crystal	system	theory	remark	result
amorphous ternary oxide containing gallium and zinc in a mole ratio of 5 to 1	Ga atom (bonded to 5 O; 3.57 Å from the defect) at an O vacancy holding one H (charge -1; as H on metal; the missing O was bonded to 3 Ga; nearest metals Ga at 1.5 Å, Ga at 1.7 Å, Ga at 1.9 Å, Ga at 3.3 Å and Ga at 3.5 Å)	LAK on r2SCAN geometries	such values missed their lab check; a learned potential made the glass; metals trap two of the electrons, and in HSE06 such forms are almost never as stable as charge +1	⁷¹Ga quadrupolar coupling constant C_Q -22.4 MHz
amorphous Ga2O3	Ga atom (bonded to 4 O; 3.73 Å from the defect) at an O vacancy holding two H (charge 0; as two H on metals; the missing O was bonded to 3 Ga; nearest metals Ga at 1.8 Å, Ga at 1.8 Å, Ga at 2.5 Å, Ga at 3.1 Å and Ga at 3.5 Å)	HSE06 on r2SCAN geometries	such values missed their lab check; a learned potential made the glass	⁷¹Ga quadrupolar coupling constant C_Q 32.9 MHz
a-InGaZnO4 at a low density of 5.24 g/cm³	Ga atom (bonded to 4 O at 1.82 to 1.85 Å), pristine structure from quench run 1	r2SCAN with semicore states	such values missed their lab check; a learned potential made the glass	⁷¹Ga quadrupolar coupling constant C_Q 13.7 MHz
amorphous In-Ga-Zn-O (In:Ga:Zn = 2:2:1)	Ga atom (bonded to 5 O at 1.93 to 1.96 Å), pristine structure from quench run 8	HSE06 on r2SCAN geometries	such values missed their lab check; a learned potential made the glass	⁷¹Ga quadrupolar coupling constant C_Q 21.4 MHz
amorphous In-Ga-Zn-O (In:Ga:Zn = 4:1:1)	Ga atom (with a share of the trapped electrons; neighbours O at 1.85, 1.87 and 1.90 Å; nearest metal In at 2.79 Å; 1.66 Å from the defect) at an O vacancy holding one H (charge -1; as H on metal; the missing O was bonded to 4 In; nearest metals Ga at 1.7 Å, In at 1.7 Å, In at 1.8 Å, In at 3.2 Å and Zn at 3.6 Å)	HSE06 on r2SCAN geometries	such values missed their lab check; a learned potential made the glass; it may ionize in a larger cell; metals trap two of the electrons, and in HSE06 such forms are almost never as stable as charge +1; the sign means little, as η is near 1	⁷¹Ga quadrupolar coupling constant C_Q 10.1 MHz; EFG tensor asymmetry 0.91
amorphous In-Ga-Zn-O (In:Ga:Zn = 1:3:2)	Ga atom (bonded to 5 O at 1.81 to 2.04 Å), pristine structure from quench run 7	r2SCAN	such values missed their lab check; a learned potential made the glass	⁷¹Ga quadrupolar coupling constant C_Q -15.2 MHz; EFG tensor asymmetry 0.32
amorphous In-Ga oxide (In:Ga = 1:1)	Ga atom (bonded to 5 O; 3.97 Å from the defect) at an O vacancy (charge 0; the missing O was bonded to 1 In and 2 Ga; nearest metals Ga at 1.7 Å, Ga at 1.7 Å, In at 2.5 Å, In at 2.9 Å and Ga at 3.2 Å)	LAK on r2SCAN geometries	such values missed their lab check; a learned potential made the glass	⁷¹Ga quadrupolar coupling constant C_Q -22.7 MHz
amorphous Ga-Zn oxide (Ga:Zn = 2:1)	Ga atom (bonded to 4 O; 2.83 Å from the defect) at an O vacancy (charge +2; the missing O was bonded to 3 Ga; nearest metals Ga at 2.4 Å, Ga at 2.5 Å, Ga at 2.6 Å, Ga at 2.8 Å and Zn at 3.0 Å)	HSE06 on r2SCAN geometries	such values missed their lab check; a learned potential made the glass; includes a lasting rearrangement of the glass	⁷¹Ga quadrupolar coupling constant C_Q 21.4 MHz
amorphous In-Ga-Zn-O (In:Ga:Zn = 2:3:1)	Ga atom (bonded to 4 O; 3.97 Å from the defect) at an O vacancy (charge 0; the missing O was bonded to 2 In, 1 Ga and 1 Zn; nearest metals Ga at 1.6 Å, In at 1.7 Å, Zn at 2.1 Å, In at 2.5 Å and In at 3.5 Å)	LAK on r2SCAN geometries	such values missed their lab check; a learned potential made the glass	⁷¹Ga quadrupolar coupling constant C_Q 10.6 MHz
amorphous In-Ga-Zn-O (In:Ga:Zn = 1:4:1)	Ga atom (bonded to 4 O at 1.80 to 1.93 Å), pristine structure from quench run 2	LAK on r2SCAN geometries	such values missed their lab check; a learned potential made the glass	⁷¹Ga quadrupolar coupling constant C_Q 14.7 MHz
amorphous In-Ga-Zn oxide (In:Ga:Zn = 10:1:1)	Ga atom (bonded to 5 O; 2.47 Å from the defect) at an O vacancy holding two H (charge +2; as one H on metal and a hydroxyl; the missing O was bonded to 3 In and 1 Zn; nearest metals In at 1.9 Å, In at 2.3 Å, Zn at 2.6 Å, In at 2.8 Å and In at 3.4 Å)	HSE06 on r2SCAN geometries	such values missed their lab check; a learned potential made the glass	⁷¹Ga quadrupolar coupling constant C_Q -14.7 MHz
amorphous In-Ga-Zn oxide (In:Ga:Zn = 3:1:2)	Ga atom (bonded to 4 O; to 5 O without the defect; 2.28 Å from the defect) at an O vacancy holding two H (charge 0; as two H on metals; the missing O was bonded to 2 In, 1 Ga and 1 Zn; nearest metals In at 2.1 Å, In at 2.1 Å, Ga at 2.3 Å, Zn at 2.8 Å and Ga at 3.3 Å)	r2SCAN	such values missed their lab check; a learned potential made the glass; includes a lasting rearrangement of the glass	⁷¹Ga quadrupolar coupling constant C_Q 14.8 MHz; EFG tensor asymmetry 0.37
amorphous In-Ga-Zn-O (In:Ga:Zn = 2:1:1)	Ga atom (neighbours O at 1.85, 1.87, 1.89 and 2.08 Å; H at 1.76 Å; nearest metal In at 3.12 Å; 1.76 Å from the defect) at interstitial H (charge -1; as H on metal; nearest metals Ga at 1.8 Å, In at 2.1 Å, Zn at 2.6 Å, Zn at 2.7 Å and In at 3.0 Å)	r2SCAN	such values missed their lab check; a learned potential made the glass; usually not the lowest form at this charge	⁷¹Ga quadrupolar coupling constant C_Q -11.9 MHz; EFG tensor asymmetry 0.68
amorphous In-Ga-Zn oxide (In:Ga:Zn = 3:1:1)	Ga atom (bonded to 4 O at 1.84 to 1.88 Å), defect-free, quenched sample 3	HSE06 on r2SCAN geometries	such values missed their lab check; a learned potential made the glass	⁷¹Ga quadrupolar coupling constant C_Q -18.3 MHz
amorphous In-Ga-Zn-O (In:Ga:Zn = 3:2:1)	Ga atom (bonded to 5 O at 1.88 to 2.04 Å), pristine structure from quench run 2	r2SCAN with semicore states	such values missed their lab check; a learned potential made the glass	⁷¹Ga quadrupolar coupling constant C_Q -8.1 MHz
amorphous ternary oxide containing indium and gallium in a mole ratio of 1 to 5	Ga atom (bonded to 4 O; to 5 O without the defect; 2.58 Å from the defect) at an O vacancy (charge +2; the missing O was bonded to 3 Ga; nearest metals Ga at 2.1 Å, Ga at 2.6 Å, Ga at 2.7 Å, Ga at 3.1 Å and Ga at 3.4 Å)	HSE06 on r2SCAN geometries	such values missed their lab check; a learned potential made the glass; includes a lasting rearrangement of the glass	⁷¹Ga quadrupolar coupling constant C_Q 17.3 MHz